Computed values

We ran HSE06-D3(BJ)//r²SCAN+rVV10 on the etch step (*N)3Si(NH2) + HF(g) + HF(g) → (*N)3SiF + HF(g) + NH3(g) (HF replacing NH2, with a second HF as the proton's relay) on β-Si3N4(10-10) with 4.5 NH2 and 4.5 NH per nm² (1.32 nm² cell) (remark: not checked against measurements; a proton is already shared or passed in the adsorbed state) and found that its coadsorption energy E_coads of both reactant molecules (negative = bound) is -1.85 eV.